Crystal & Functional & Remark & Result \\
\hline
amorphous AsSbTe (atomic ratio As:Sb:Te = 46:12:42) & r²SCAN+D3 & a learned potential made the glass & formation energy 0.0862 eV/atom \\
amorphous Zn–Ga–Si–O (22.7 at.% Zn, 16.6 at.% Ga, 4.4 at.% Si and 56.3 at.% O) & r²SCAN+rVV10 & a learned potential made the glass & density 5.060 g/cm³; Young's modulus 94.0 GPa; mean coordination of the cations 4.30; mean bond length 1.914 Å; formation energy -1.93 eV/atom \\